DFT results

compound	space group	system	functional	remark	result
MnSbSe₂Br	#62	-	r2SCAN + SOC	-	local orbital moment on Mn for spin quantisation along the a axis 0.014 Bohr magnetons; orbital moment μL of Mn for spins parallel to the c axis 0.014 Bohr magnetons
VNiPt4	Cmmm	-	r2SCAN + SOC	-	magnetocrystalline anisotropy K 0.19 MJ/m³; magnetocrystalline anisotropy energy 0.10 meV per magnetic atom
GeO₂(10-11) [P3₁21]/P₂O₅(100) [Pnma]	-	-	r2SCAN+rVV10	-	work per unit area to separate the interface into two free surfaces 0.31 J m-2
SrNi₂V₂O₈	#148	T/K = 300	r2SCAN+U	-	a-axis lattice thermal conductivity 2.3 W m-1 K-1; LTC along the b-axis 2.3 W m-1 K-1
Rb3AuAt2	Immm	197Au Mössbauer spectrum	r2SCAN+rVV10	-	quadrupole splitting ΔEQ of Au 0.18 mm/s; EFG Vzz (Au) 1.74 ×10²¹ V/m²; asymmetry parameter of the electric field gradient at Au 0.16
Y₃Al₂Ge₂	#71	-	r²SCAN	-	plasma frequency 2.46 eV; rms electron group velocity at EF 3.64 ×10⁵ m/s; ρ0 × λ 35.0 ×10⁻¹⁶ Ω m²; lowest plasma frequency ωp 1.25 eV; maximum plasma frequency 3.56 eV; ρλ product along the best axis 17.9 ×10⁻¹⁶ Ω m²
RaHg4F12	Im-3m	-	r²SCAN	-	CIE L* 18; color coordinate a* 31; b* (CIELAB color) 19; C*ab 36
ordered GeTe₀.₅Se₀.₅	#166	-	HSE06 + SOC	-	intrinsic Seebeck coefficient at 300 K with DOS scattering 658 μV/K; intrinsic Seebeck coefficient at 600 K with DOS scattering 378 μV/K; intrinsic Seebeck coefficient at 900 K with DOS scattering 256 μV/K
Ti6PtC4	Cmcm	-	r²SCAN	-	EFG Vzz (Pt) -28.0 ×10²¹ V/m²; asymmetry parameter of the electric field gradient at Pt 0.63
Fe₃Co	#166	-	r2SCAN + SOC	-	orbital moment μL of Fe for spins parallel to the c axis 0.049 Bohr magnetons; local orbital moment on Fe for spin quantisation along the a axis 0.050 Bohr magnetons
Ti₄CrRh₃	#123	-	r²SCAN	-	Curie point temperature 400 K; magnon energy bandwidth 435 meV
Li5Ce5Si4N12	P-4b2	-	r2SCAN shifted to the HSE06 gap	-	calculated onset–gap separation (E_onset − E_gap) 0.02 eV; energy at which direct absorption first reaches 10 per micrometre 2.49 eV; absorption coefficient at 589 nm from direct transitions 0.00 per μm; limiting efficiency of a 0.5-micrometre-thick solar cell based on the direct absorption spectrum 14.7 %
C₈H₅F₃N₂O	#2	-	r2SCAN+rVV10 shifted to the HSE06 gap	-	Abbe value 13
Hf3TaFe8	R3m	-	r2SCAN + SOC	-	magnetocrystalline anisotropy K -0.059 MJ/m³; magnetocrystalline anisotropy energy -0.0078 meV per magnetic atom
Cs₄Fe₂O₅	#15	-	r²SCAN	-	mean-field ordering temperature 741 K; θCW -761 K
Y₅Fe₂B₆	#166	-	r²SCAN	-	interstitial electron count per f.u. 0.15
La₃TaO₇(001) [Cmcm]/CdZnTe₂(100) [P-4m2] [zincblende (110)]	-	-	r2SCAN+rVV10	-	work per unit area to separate the interface into two free surfaces 0.41 J m-2
paraelectric antimony sulphoiodide	-	-	r²SCAN	-	elastic tensor component C13 6.0 GPa; elastic tensor component C33 19.0 GPa
Ba₃AlSb₃	#64	n-type carriers	r2SCAN + SOC	The undoped crystal's own electrons and holes change the coefficient by 10 μV/K or more up to 10¹⁸ per cm³ at 600 K and up to 10¹⁹ at 900 K, and the second set's often at heavier doping and lower temperature too. Those values hang on the gap, and on giving electrons and holes the same relaxation time. r2SCAN usually makes a gap too narrow. HSE06 gives these bands a gap of 0.80 eV	maximum power factor divided by relaxation time at 600 K with a Seebeck coefficient magnitude of at least 100 μV/K 11 ×10¹⁰ W/(m K² s)
MgCd2ZnO4	Imma	interstitial H, in the growth that favours it most	r2SCAN with HSE06 band edges	-	defect formation energy at mid-gap 0.18 eV
Ti₃Pd₄Au	#51	197Au Mössbauer spectroscopy	r²SCAN	-	quadrupole splitting ΔEQ of Au -1.36 mm/s; EFG Vzz (Au) -12.2 ×10²¹ V/m²; asymmetry parameter of the electric field gradient at Au 0.59
SrZnSi	#194	valence-band holes	r2SCAN + SOC	The undoped crystal's own electrons and holes change the coefficient by 10 μV/K or more up to 10²⁰ per cm³ at 300 K, up to 10²⁰ at 600 K and up to 10²¹ at 900 K, and the second set's often at heavier doping and lower temperature too. Those values, of which some even have their sign reversed, hang on the overlap, and on giving electrons and holes the same relaxation time. r2SCAN can close a real gap. HSE06 gives these bands no gap	Seebeck coefficient at 300 K and a carrier concentration of 1e+18 cm⁻³ -8 μV/K; Seebeck coefficient at 300 K and a carrier concentration of 1e+19 cm⁻³ -8 μV/K; Seebeck coefficient at 300 K and a carrier concentration of 1e+20 cm⁻³ -7 μV/K
Ti₄NbCo	#12	-	r2SCAN + SOC	-	orbital magnetic moment of cobalt with spins along [401] 0.050 Bohr magnetons
DyPt₂Si₂	#139	-	r²SCAN	-	EFG Vzz (Pt) -3.81 ×10²¹ V/m²; asymmetry parameter of the electric field gradient at Pt 0.00; EFG Vzz (Si) 0.13 ×10²¹ V/m²; asymmetry parameter of the electric field gradient at Si 0.00
double perovskite Ba₂TmNbO₆	-	W substituting for Nb (WNb)	r2SCAN with HSE06 band edges	further charges may be stable	PL band width W(300 K) for hole capture by the 0 state 0.67 eV
K₃IrO₅	#152	193Ir Mössbauer spectroscopy	r²SCAN	-	quadrupole splitting ΔEQ of Ir -10.95 mm/s; EFG Vzz (Ir) -71.0 ×10²¹ V/m²; asymmetry parameter of the electric field gradient at Ir 0.06
VFe3Co	P21/m	-	r2SCAN + SOC	-	local orbital moment on V with [−0.61 0 1] as the spin quantisation axis -0.028 Bohr magnetons; local orbital moment on Co with [−0.61 0 1] as the spin quantisation axis 0.071 Bohr magnetons
Ca₃Co₇B₂	#166	-	r2SCAN + SOC	-	magnetocrystalline anisotropy K 0.098 MJ/m³; magnetocrystalline anisotropy energy 0.014 meV per magnetic atom
Sr₂PtAu	#123	-	r²SCAN	-	EFG Vzz (Au) 2.81 ×10²¹ V/m²; asymmetry parameter of the electric field gradient at Au 0.00; magnitude of CQ(Au) 37.2 MHz; highest ν_NQR(Au) 18.6 MHz
Sr₂Zn₂As₃	#12	n-type carriers	HSE06 + SOC	-	Seebeck coefficient at 300 K and a carrier concentration of 1e+21 cm⁻³ -8 μV/K
ordered Ga₀.₂₅Al₀.₇₅Sb	#215	interstitial Al (Alᵢ), in the growth environment that most promotes this defect	r2SCAN+rVV10 with HSE06 band edges	further charges may be stable	defect formation energy of the +1 charge state for EF at the valence band edge 0.95 eV; defect formation energy of the 0 charge state for EF at the valence band edge 2.06 eV
ordered VI₀.₅Br₂.₅	#1	-	r2SCAN+U+rVV10 shifted to the HSE06 gap	-	energy at which direct absorption first reaches 10 per micrometre 3.00 eV